DFT results

At the r²SCAN+rVV10 level, trimethoxy(propyl)silane adsorbed on Mo (110), bare (1.12 nm² cell) (remark: the adsorbed molecule has a nearly broken bond) shows a d_min(Si_molecule–Mo_surface) of 2.60 Å, a d_min(O_molecule–Mo_surface) of 2.15 Å, a maximum fractional increase in the molecule's Si-O bond length upon adsorption of 22 % and a Bader net charge of the adsorbate of -0.93 e.